Computed values

VCo6Si (P4/mmm) was studied in r2SCAN, where its average Bader volume per V atom equals 9.1 Å^3, its average Bader volume per Co atom equals 11.0 Å^3 and its average Bader volume per Si atom equals 11.6 Å^3.

Within r2SCAN, PtAuZn2 (Cmmm) is found to have an average Bader volume per Pt atom of 19.1 Å^3, an average Bader volume per Au atom of 18.6 Å^3 and an average Bader volume per Zn atom of 10.8 Å^3.

Within r2SCAN, scheelite-type NaIO4 is found to have an average Bader volume per Na atom of 8.7 Å^3, an average Bader volume per I atom of 11.1 Å^3 and an average Bader volume per O atom of 16.0 Å^3.

SrYMn2O6 (Pmn2_1) was studied in r²SCAN+U, where its average Bader volume per Sr atom equals 14.5 Å^3, its average Bader volume per Y atom equals 12.4 Å^3, its average Bader volume per Mn atom equals 7.1 Å^3 and its average Bader volume per O atom equals 11.8 Å^3.

Within r2SCAN, CaNi4Au8 (I4/mmm) is found to have an average Bader volume per Ca atom of 12.6 Å^3, an average Bader volume per Ni atom of 11.2 Å^3 and an average Bader volume per Au atom of 19.2 Å^3.

Within r2SCAN, BaNb2F11 (Ibam) is found to have an average Bader volume per Ba atom of 24.4 Å^3, an average Bader volume per Nb atom of 9.4 Å^3 and an average Bader volume per F atom of 15.0 Å^3.

RbSrVBr6 (P-31c) was studied in r²SCAN+U+rVV10, where its average Bader volume per Rb atom equals 29.1 Å^3, its average Bader volume per Sr atom equals 19.9 Å^3, its average Bader volume per V atom equals 10.4 Å^3 and its average Bader volume per Br atom equals 42.2 Å^3.

Within r²SCAN+rVV10, LaBiOS2 (P4/nmm) is found to have an average Bader volume per La atom of 19.4 Å^3, an average Bader volume per Bi atom of 23.1 Å^3, an average Bader volume per O atom of 12.6 Å^3 and an average Bader volume per S atom of 29.2 Å^3.